Calculated properties

DFT (r2SCAN) predicts that Zr substituting for Ca in CaYSe2 in P4/mmm (1 in 8) has a substitution energy of 2.29 eV.
DFT (LDA) predicts that an ordered ZrIn₀.₅Al₀.₅(110) slab in No. 123 (6.5 Å thin film) has an electron work function of 4.04 eV.